tetragonal Ni2AlSi (#123) | r2SCAN | volume per atom 11.3 Å³/atom
triclinic Zr3B2P8O24F10 (100) surface (#2) | r2SCAN+rVV10 | specific surface energy 0.09 J m⁻²
LiZnP (P63/mmc) | the relaxation of a second structure type (r2SCAN) | change in DFT band gap on going to the half-Heusler structure -0.26 eV | volume change on transformation to the half-Heusler structure -6.6 %
S (I41/acd) | r2SCAN+D4 | magnetic moment 0.00 μB per atom
monoclinic Au2Ir2Te5 (#11) | r2SCAN+rVV10 | mass density 10.94 g/cm3 | energy relative to competing phases 34 meV atom⁻¹ | atomisation energy per atom 4.14 eV per atom | density of states at the Fermi level 0.23 per eV per atom
triclinic GaCrGeS5 (#1) | r2SCAN+rVV10 | volume per atom 20.7 Å³/atom
W2MoO7 (P1) | r2SCAN+U+rVV10 | volume per atom 11.8 Å³/atom
tetragonal aluminum orthophosphate (#84) | HSE06 | calculated E_gap 7.35 eV; vs lab value: AlPO4 (phase not stated): optical gap 8.1 eV